Simulation summary

Formula  Symmetry  Case  Method  Result
rhombohedral potassium niobate  R3m  Mg dopant on a Nb site, x_Mg = 25%  MS2  total spin moment m<sub>s</sub> of the cell 3 μB; highest spin magnetic moment among all atomic sites 0.690 μB
ordered In<sub>0.2</sub>Al<sub>0.8</sub>P<sub>0.2</sub>Sb<sub>0.8</sub>  I-4  -  PET-OMAD-S (machine-learned potential)  C44 35.58 GPa; ν<sub>VRH</sub> 0.285; calculated Vickers hardness (empirical relation) 4.067 GPa; speed of sound (longitudinal, polycrystalline) 4.508 km/s; transverse acoustic velocity v<sub>T</sub> in polycrystalline form 2.473 km/s; Θ<sub>D</sub> (elastic) 270.5 K